First-principles data

According to optB88-vdW, SrBrI (P3m1) has a single-crystal elastic constant C33 of 16.85 GPa and a single-crystal elastic constant C44 of 6.39 GPa.
At the GGA-PBEsol level, Mg3SeTe2 (I-4m2) shows a single-crystal elastic constant C33 of 46.73 GPa, a single-crystal elastic constant C44 of 17.45 GPa, a ν (Hill average) of 0.357, a polycrystalline longitudinal sound velocity of 3.913 km s⁻¹, a transverse elastic wave velocity in the polycrystal of 1.843 km s⁻¹ and an elastic Debye temperature θD of 197.0 K.
According to GGA-PBE, mercury thioindate (HgIn2S4) (P-42m) has a single-crystal elastic constant C33 of 41.08 GPa, a single-crystal elastic constant C44 of 21.49 GPa, a ν (Hill average) of 0.277, a polycrystalline longitudinal sound velocity of 3.298 km s⁻¹, a transverse elastic wave velocity in the polycrystal of 1.832 km s⁻¹ and an elastic Debye temperature θD of 202.5 K.
At the GGA-PBEsol level, ZnCdGaIn3O8 (R3m) shows a single-crystal elastic constant C33 of 232.8 GPa, a single-crystal elastic constant C44 of 48.90 GPa, a ν (Hill average) of 0.340, a polycrystalline longitudinal sound velocity of 5.719 km s⁻¹, a transverse elastic wave velocity in the polycrystal of 2.816 km s⁻¹ and an elastic Debye temperature θD of 403.6 K.